Computed values

crystal & case & functional & result \\
\hline
gaseous GeHF3 & - & ωB97X-D3(BJ) & molecular dipole moment 2.47 D \\
gaseous ScH(tBu)2 & name: bis(tert-butyl)hydridoscandium & ωB97M-V without VV10//ωB97X-D3(BJ) & molecular dipole moment 1.87 D \\
gaseous Fe(C14H14O) (C14H14O has SMILES CC(CC([O-])=C1C=CC=C1)c1cc[cH-]c1) & from the P212121 structure with 4 formula units per primitive unit cell & rev-vdW-DF2 & molecular dipole moment 3.69 D; lowest harmonic frequency 48 cm^-1; average Fe–C bond length 2.032 Å \\
gaseous Rh(CH3C(O)O)(CO)4 & - & ωB97X-D3(BJ) & molecular dipole moment 2.75 D \\
gaseous Cr(C10H14O)(CO)3 (C10H14O has SMILES CCOCCc1ccccc1) & from the P21/c crystal, 4 f.u. per primitive cell & rev-vdW-DF2 & molecular dipole moment 5.17 D; lowest harmonic frequency 26 cm^-1; average Cr–C bond length 2.085 Å \\
gaseous MoH2Cl3 & - & ωB97X-D3(BJ) & molecular dipole moment 0.75 D \\
gaseous AlC11H31OSi3, the monomer of Al2(CH2SiMe3)4(OSiMe3)2 (CH2SiMe3 has SMILES C[Si](C)(C)[CH2-]) & from the solid, SG P-1, 2 formula units in the primitive cell, packing transferred from the In analogue (hypothetical) & rev-vdW-DF2 & molecular dipole moment 0.76 D \\
gaseous Al2(tBu)4(C2H5N2)(NH2) (C2H5N2 has SMILES C=N[N-]C) & from the P21/c crystal, 4 f.u. per primitive cell & rev-vdW-DF2 & molecular dipole moment 1.52 D; average Al–N bond length 1.962 Å; average Al–C bond length 2.016 Å \\